Simulation summary

With HSE06-D3(BJ)//r2SCAN+rVV10, we obtain for the reaction O-H* + MoO2Cl2 → O-MoO2Cl* + HCl at a full inhibitor layer of pinacolborane (bound by HBpin + H* → BC6H12O2* + H2; 2.8 per nm²) on amorphous SiO₂ with 4.1 OH/nm² (1.45 nm² surface unit cell) (remark: not checked against measurements; one patch of a glass that a learned potential made; the reference layer relaxed to a lower form; the slab has a lower form) a transition-state energy (relative to the separated reactants) of 1.22 eV, an activation barrier (from the adsorbed state) of 1.76 eV, a reaction energy (from the separated reactants to the adsorbed products) of 1.06 eV and a reaction energy (from the separated reactants to the separated products) of 0.95 eV.
With r2SCAN+rVV10, we obtain for the reaction [C4H7O]* + Hf(NMe2)4 → NMe2* + [C4H7O]Hf(NMe2)3* (Hf(NMe2)4 = tetrakis(dimethylamido)hafnium) at a full inhibitor layer of butanal (bound by butanal → C4H7O* + ½ H2; 3.8 per nm²) on bare Ru(0001) surface (1.57 nm² surface unit cell) (remark: not checked against measurements; from a constrained structure, not a true saddle) a transition-state energy (relative to the separated reactants) of 0.43 eV and an activation barrier (from the adsorbed state) of 1.20 eV.
With optB88-vdW//r2SCAN+rVV10, we obtain for the reaction Mo(CO)6 → MoC6O6(NH2)* (in which the surface's Si-N bond parts, with what it took from the surface in brackets) at a full inhibitor layer of HCOOH (bound by HCOOH + NH2* → CHO2* + NH3; 4.3 per nm²) on amorphous Si3N4 with 4.3 NH2 and 4.3 NH per nm² (1.16 nm² cell) (remark: not checked against measurements; its edge-sharing tetrahedra may be unusually reactive; one patch of a glass that a learned potential made; the slab has a lower form) a transition-state energy (relative to the separated reactants) of 0.75 eV, an activation barrier (from the adsorbed state) of 1.46 eV, a shift of the transition-state energy by the inhibitor (inhibited less uninhibited surface, each at its best site) of -0.15 eV and a reaction energy (from the separated reactants to the adsorbed products) of -0.75 eV.
Calculations on the reaction HfCp(OMe)3 → C8H13HfO3* + H* (by C-H scission; HfCp(OMe)3 = (cyclopentadienyl)trimethoxohafnium) at a full inhibitor layer of bis(dimethylamino)dimethylsilane (bound by SiMe2(NMe2)2 → SiC4H12N* + C2H6N*; 1.3 per nm²) on bare W(110) surface (1.48 nm² surface unit cell) with rev-vdW-DF2//r2SCAN+rVV10 (remark: not checked against measurements) yield a transition-state energy (relative to the separated reactants) of 0.92 eV, an activation barrier (from the adsorbed state) of 1.45 eV, a shift of the transition-state energy by the inhibitor (inhibited less uninhibited surface, each at its best site) of 3.59 eV and a reaction energy (from the separated reactants to the adsorbed products) of 0.17 eV.